When KLuTe2 in R-3m is calculated with DFT-PBEsol, the modulus of rigidity (Hill average) is 19.51 GPa, the isotropic Young's modulus in the Voigt–Reuss–Hill (VRH) scheme is 48.44 GPa, the elastic constant C11 is 61.68 GPa, the elastic constant C12 is 16.11 GPa and the elastic constant C13 is 18.81 GPa. When Ga3AlSe3S in P3m1 is calculated with PET-MAD-S 1.6+D3(BJ) (machine-learned potential), the modulus of rigidity (Hill average) is 21.12 GPa, the isotropic Young's modulus in the Voigt–Reuss–Hill (VRH) scheme is 52.87 GPa, the elastic constant C11 is 105.0 GPa, the elastic constant C12 is 29.12 GPa, the elastic constant C13 is 10.45 GPa and the elastic constant C33 is 44.29 GPa. When PdFe4 in C2/m is calculated with EAM (force field), the modulus of rigidity (Hill average) is 72.47 GPa, the isotropic Young's modulus in the Voigt–Reuss–Hill (VRH) scheme is 191.7 GPa, the VRH Poisson's ratio is 0.322, the polycrystalline longitudinal sound velocity is 5.531 km/s, the isotropic aggregate V_S is 2.832 km/s and the Debye temperature Θ_D from the average sound velocity is 411.1 K. When Li2Ti3TaO8 in P4_332 is calculated with PET-OMat-S (machine-learned potential), the modulus of rigidity (Hill average) is 50.51 GPa, the isotropic Young's modulus in the Voigt–Reuss–Hill (VRH) scheme is 131.6 GPa, the elastic constant C11 is 161.4 GPa, the elastic constant C12 is 86.00 GPa, the elastic constant C44 is 61.45 GPa and the VRH Poisson's ratio is 0.303. We ran PET-MAD-S 1.6 (machine-learned potential) on Ta3Zn in Pm-3n (on the lattice of Ta3Au) and found that its modulus of rigidity (Hill average) is 53.39 GPa, its isotropic Young's modulus in the Voigt–Reuss–Hill (VRH) scheme is 141.0 GPa, its elastic constant C11 is 246.3 GPa, its elastic constant C12 is 72.83 GPa, its elastic constant C44 is 38.17 GPa and its VRH Poisson's ratio is 0.320. When NbRh5 in Cmmm is calculated with MACE-MPA-0 (machine-learned potential), the modulus of rigidity (Hill average) is 124.5 GPa, the isotropic Young's modulus in the Voigt–Reuss–Hill (VRH) scheme is 321.3 GPa, the VRH Poisson's ratio is 0.290, the polycrystalline longitudinal sound velocity is 6.077 km/s, the isotropic aggregate V_S is 3.303 km/s and the Debye temperature Θ_D from the average sound velocity is 447.5 K. When Ta2NbMo3 in I4/mmm (I4/mmm order with 67% unlike pairs) is calculated with PET-OMat-S (machine-learned potential), the modulus of rigidity (Hill average) is 57.79 GPa, the isotropic Young's modulus in the Voigt–Reuss–Hill (VRH) scheme is 159.3 GPa, the highest zone-center phonon frequency of the computed cell is 238.0 cm-1, the configurational energy (P4/mmm ordering taken as zero) is 0.740 meV atom⁻¹, the VRH Poisson's ratio is 0.379 and the polycrystalline longitudinal sound velocity is 4.928 km/s. When Ni2Cu7Sn3 in Imm2 is calculated with MACE-MPA-0 (machine-learned potential), the modulus of rigidity (Hill average) is 38.36 GPa, the isotropic Young's modulus in the Voigt–Reuss–Hill (VRH) scheme is 104.0 GPa, the VRH Poisson's ratio is 0.356, the polycrystalline longitudinal sound velocity is 4.351 km/s, the isotropic aggregate V_S is 2.058 km/s and the Debye temperature Θ_D from the average sound velocity is 285.8 K. We ran PBEsol+D3(BJ) on cadmium metastannate in R32 and found that its modulus of rigidity (Hill average) is 50.94 GPa, its isotropic Young's modulus in the Voigt–Reuss–Hill (VRH) scheme is 137.7 GPa, its elastic constant C11 is 253.3 GPa, its elastic constant C12 is 157.8 GPa and its elastic constant C13 is 103.0 GPa. We ran MACE-MPA-0 (machine-learned potential) on LiZn2ScO4 in I-42m (on the lattice of LiZn2GaO4) and found that its modulus of rigidity (Hill average) is 36.57 GPa, its isotropic Young's modulus in the Voigt–Reuss–Hill (VRH) scheme is 100.2 GPa, its elastic constant C11 is 158.2 GPa, its elastic constant C12 is 116.0 GPa, its elastic constant C13 is 117.6 GPa and its elastic constant C33 is 141.7 GPa. When TaMoCo4 in P-3m1 is calculated with EAM (force field), the modulus of rigidity (Hill average) is 61.75 GPa, the isotropic Young's modulus in the Voigt–Reuss–Hill (VRH) scheme is 166.4 GPa, the elastic constant C11 is 281.0 GPa, the elastic constant C12 is 139.5 GPa, the elastic constant C13 is 128.5 GPa and the elastic constant C33 is 281.1 GPa. We ran MACE-MPA-0 (machine-learned potential) on Hf4Co in Ibam and found that its modulus of rigidity (Hill average) is 31.78 GPa, its isotropic Young's modulus in the Voigt–Reuss–Hill (VRH) scheme is 86.48 GPa, its VRH Poisson's ratio is 0.361, its polycrystalline longitudinal sound velocity is 3.354 km/s, its isotropic aggregate V_S is 1.566 km/s and its Debye temperature Θ_D from the average sound velocity is 194.0 K. We ran MACE-MPA-0 (machine-learned potential) on Bi2Pb2O7 in Fd-3m and found that its modulus of rigidity (Hill average) is 55.86 GPa, its isotropic Young's modulus in the Voigt–Reuss–Hill (VRH) scheme is 146.2 GPa, its elastic constant C11 is 210.6 GPa, its elastic constant C12 is 85.46 GPa, its elastic constant C44 is 51.78 GPa and its VRH Poisson's ratio is 0.308. We ran MACE-MPA-0 (machine-learned potential) on Mg3Cu2In2 in R-3m and found that its modulus of rigidity (Hill average) is 15.77 GPa, its isotropic Young's modulus in the Voigt–Reuss–Hill (VRH) scheme is 42.85 GPa, its elastic constant C11 is 83.45 GPa, its elastic constant C12 is 59.32 GPa, its elastic constant C13 is 30.85 GPa and its elastic constant C33 is 62.94 GPa. We ran DFT (r2SCAN) on Hg3BeS2Se2 in Cmm2 and found that its modulus of rigidity (Hill average) is 20.40 GPa, its isotropic Young's modulus in the Voigt–Reuss–Hill (VRH) scheme is 54.94 GPa, its VRH Poisson's ratio is 0.346, its polycrystalline longitudinal sound velocity is 3.491 km/s and its isotropic aggregate V_S is 1.692 km/s. We ran PET-OMAD-S (machine-learned potential) on Sc2PdCu in Fm-3m and found that its modulus of rigidity (Hill average) is 40.41 GPa, its isotropic Young's modulus in the Voigt–Reuss–Hill (VRH) scheme is 107.3 GPa, its elastic constant C11 is 139.8 GPa, its elastic constant C12 is 85.36 GPa, its elastic constant C44 is 52.68 GPa and its VRH Poisson's ratio is 0.327.